We ran DFT-r2SCAN on BaIrO5 in #2 and found that its elastic tensor component C24 is -5.6 GPa, its elastic tensor component C25 is 10.8 GPa, its elastic tensor component C26 is -5.4 GPa, its elastic tensor component C34 is -3.2 GPa, its elastic tensor component C35 is 1.5 GPa and its elastic tensor component C36 is -5.0 GPa.
We ran DFT-r2SCAN on MoMnPt2 in #123 and found that its shortest Mn–Pt bond length is 2.74 Å and its first-neighbor distance r(Mo–Mo) is 2.76 Å.
We ran r2SCAN+rVV10 shifted to the HSE06 gap on BaMgBiI in R-3m and found that its refractive index for 589 nm light polarised normal to the c axis is 3.47 and its real part of the refractive index for E ∥ c at 589 nm is 3.05.
When Cr7TiO12 in #1 is calculated with DFT-HSE06, the largest magnitude of the magnetisation integrated over one Cr-centred atomic sphere is 2.45 μB and the largest magnitude of the magnetisation integrated over one Ti-centred atomic sphere is 0.64 μB.